Computed values

## Sc3NiPd intermetallic in P21/m
DFT (r2SCAN) results
density of states at the Fermi level: 0.90 per eV per atom